With rev-vdW-DF2, we obtain for NbF3 on Si-terminated NbSi2(10-12) (remark: the surface itself rearranges; some starts fell apart, so it may be short-lived) a change in zero-point energy upon adsorption of 0.04 eV, a Bader charge on the adsorbate (net) of -0.30 e, an adsorption-induced work function change at a coverage of one adsorbate per 1.53 nm² of 0.33 eV and a top harmonic vibrational frequency of the adsorbed species of 608 cm^-1.
Calculations on atomic Cl adsorbed on Cu(111) with rev-vdW-DF2 yield a change in zero-point energy upon adsorption of 0.03 eV, a Bader charge on the adsorbate (net) of -0.50 e, an adsorption-induced work function change at a coverage of one adsorbate per 0.9 nm² of 0.09 eV and a top harmonic vibrational frequency of the adsorbed species of 214 cm^-1.
With rev-vdW-DF2, we obtain for CH3NCH2 on Si-terminated Mo3Si(110) a change in zero-point energy upon adsorption of 0.06 eV, a Bader charge on the adsorbate (net) of -1.05 e, an adsorption-induced work function change at a coverage of one adsorbate per 1.35 nm² of -0.32 eV and a top harmonic vibrational frequency of the adsorbed species of 3005 cm^-1.
Calculations on Ir(CH2CHCH2)(CO)3 adsorbed on the Ir(111) surface with rev-vdW-DF2 (remark: a bond is so stretched that an adsorbate may be little more than its pieces; a ligand is bound by another atom than usual; some starts fell apart, so it may be short-lived) yield a change in zero-point energy upon adsorption of 0.02 eV, a Bader charge on the adsorbate (net) of -0.39 e, an adsorption-induced work function change at a coverage of one adsorbate per 1.61 nm² of -0.48 eV and a top harmonic vibrational frequency of the adsorbed species of 3146 cm^-1.
With rev-vdW-DF2, we obtain for SiCl4 adsorbed on Mo(110) a change in zero-point energy upon adsorption of 0 eV, a Bader charge on the adsorbate (net) of -0.22 e, an adsorption-induced work function change at a coverage of one adsorbate per 1.12 nm² of -0.77 eV and a top harmonic vibrational frequency of the adsorbed species of 566 cm^-1.
Calculations on CH3F adsorbed on the N/Ti termination of TiN(100) with rev-vdW-DF2 yield a change in zero-point energy upon adsorption of 0.03 eV, a Bader charge on the adsorbate (net) of -0.04 e, an adsorption-induced work function change at a coverage of one adsorbate per 1.07 nm² of -0.46 eV and a top harmonic vibrational frequency of the adsorbed species of 3058 cm^-1.
Calculations on Al(C2H5)3 adsorbed on the Al/Ir termination of IrAl(110) with rev-vdW-DF2 (remark: a bond is so stretched that an adsorbate may be little more than its pieces; some starts fell apart, so it may be short-lived) yield a change in zero-point energy upon adsorption of 0.04 eV, a Bader charge on the adsorbate (net) of 0.40 e, an adsorption-induced work function change at a coverage of one adsorbate per 1.02 nm² of -0.43 eV and a top harmonic vibrational frequency of the adsorbed species of 3000 cm^-1.
Calculations on RuCp2 adsorbed on Ru(10-11) with rev-vdW-DF2 yield a change in zero-point energy upon adsorption of -0.07 eV, a Bader charge on the adsorbate (net) of -0.03 e, an adsorption-induced work function change at a coverage of one adsorbate per 1.59 nm² of -1.24 eV and a top harmonic vibrational frequency of the adsorbed species of 3153 cm^-1.
With rev-vdW-DF2, we obtain for MeCpH adsorbed on Al/Sc-terminated Al3Sc(111) (MeCpH: 1-methylcyclopentadiene) a change in zero-point energy upon adsorption of 0 eV, a Bader charge on the adsorbate (net) of -1.28 e, an adsorption-induced work function change at a coverage of one adsorbate per 1.16 nm² of -0.63 eV and a top harmonic vibrational frequency of the adsorbed species of 3074 cm^-1.
Calculations on atomic Cl adsorbed on Mo/N-terminated β-Mo2N(001) with rev-vdW-DF2 yield a change in zero-point energy upon adsorption of 0.03 eV, a Bader charge on the adsorbate (net) of -0.61 e, an adsorption-induced work function change at a coverage of one adsorbate per 1.08 nm² of 0.21 eV and a top harmonic vibrational frequency of the adsorbed species of 227 cm^-1.
With rev-vdW-DF2, we obtain for SiI2 adsorbed on the Ni/Si termination of NiSi(111) (remark: the surface itself rearranges; a bond is so stretched that an adsorbate may be little more than its pieces; some starts fell apart, so it may be short-lived) a change in zero-point energy upon adsorption of 0.03 eV, a Bader charge on the adsorbate (net) of -0.32 e, an adsorption-induced work function change at a coverage of one adsorbate per 1.16 nm² of 0.05 eV and a top harmonic vibrational frequency of the adsorbed species of 365 cm^-1.
With rev-vdW-DF2, we obtain for Si2Cl6 adsorbed on the Co/Si termination of CoSi(100) (remark: some starts fell apart, so it may be short-lived) a change in zero-point energy upon adsorption of -0.01 eV, a Bader charge on the adsorbate (net) of -0.63 e, an adsorption-induced work function change at a coverage of one adsorbate per 1.17 nm² of 0.50 eV and a top harmonic vibrational frequency of the adsorbed species of 555 cm^-1.